Q: What does DFT-r2SCAN give for Pd12Bi3Sb in P4/mmm?
A: The first-neighbor distance r(Pd–Pd) is 2.82 Å, the first-neighbor distance r(Pd–Sb) is 2.82 Å and the first-neighbor distance r(Pd–Bi) is 2.89 Å.

Task: estimate the DFT-r2SCAN result for tetragonal Y5RuAg4 in P4/mmm, no. 123 (remark: metallic, and in good metals electrons carry most of the heat).
Answer: bulk/shear modulus ratio 2.51, vl 4.13 km/s, S-wave velocity VS 2.11 km/s, average sound velocity 2.36 km/s, TD 247 K and κ_min 0.58 W/(m·K)

Q: What does r2SCAN+U+rVV10 give for monoclinic KTlCoCl4 in P2_1/m, no. 11?
A: The electron effective mass in a direction tilted 14 degrees from the c axis is 19 m0 and the electron effective mass along b is 49 m0.

Task: estimate the DFT-r2SCAN result for trigonal Zr3NbAl2C2 in P3m1, no. 156 (remark: metallic, and in good metals electrons carry most of the heat).
Answer: electronic thermal conductivity κe at 300 K estimated using the Wiedemann-Franz law 19 W/(m·K), bulk/shear modulus ratio 1.40, vl 7.06 km/s, S-wave velocity VS 4.27 km/s, average sound velocity 4.72 km/s, TD 551 K and κ_min 1.3 W/(m·K)

Task: estimate the DFT-r2SCAN result for monoclinic La2CePuN4 in P2/m, no. 10.
Answer: heat of formation -1.58 eV atom⁻¹

Task: estimate the DFT-r2SCAN result for cubic Ag4InBi in F-43m, no. 216.
Answer: ε″ (interband, 0.5 eV) 108, ε″ (interband, 0.75 eV) 73, ε″ (interband, 1 eV) 36, ε″ (interband, 1.25 eV) 23, ε″ (interband, 1.5 eV) 18 and ε″ (interband, 2 eV) 22

Task: estimate the DFT-r2SCAN result for monoclinic AgZnGa5 in C2/c, no. 15.
Answer: Re εr at 633 nm wavelength -41 and Im(ε) at 633 nm 31

Task: estimate the DFT-r2SCAN result for MnFeSi in P3m1 (remark: metallic, and in good metals electrons carry most of the heat).
Answer: bulk/shear modulus ratio 1.21, vl 7.21 km/s, S-wave velocity VS 4.52 km/s, average sound velocity 4.97 km/s, TD 673 K and κ_min 1.9 W/(m·K)

Q: What does DFT-r2SCAN give for tetragonal Nb5GaGe2 in I4/mcm, no. 140?
A: The bulk resistivity times mean free path along the axis where the product is largest is 23.0 ×10⁻¹⁶ Ω m².

Q: What does DFT-r2SCAN give for rhombohedral Mg2PdAl3 in R-3m, no. 166?
A: The DOS(EF) is 0.34 per eV per atom.

Task: estimate the DFT-r2SCAN result for Co2Ni8Ir in C2/m.
Answer: heat of formation 0.00 eV atom⁻¹

Task: estimate the DFT-r2SCAN result for monoclinic CaAuScSe3 in P2_1/m, no. 11.
Answer: elastic stiffness C11 79.8 GPa, elastic stiffness C12 32.5 GPa, elastic stiffness C13 49.1 GPa, elastic stiffness C22 118 GPa, elastic stiffness C23 38.6 GPa and elastic stiffness C33 71.1 GPa